Simulation summary

[HSE06] GaN, nearest-neighbor B_Ga–Sc_Ga pair, in its lowest form at each charge (remark: not checked against measurements): lowest eigenvalue of the elastic dipole tensor in charge state +1, with the Fermi level at the VBM (positive for lattice expansion) = -6.6 eV, intermediate principal component of the defect elastic dipole in charge state +1, Fermi energy at the valence-band maximum, positive for a defect that expands the host = -3.5 eV, largest principal value of the elastic dipole tensor in charge state +1 with the Fermi level at the VBM (positive for lattice expansion) = 8.3 eV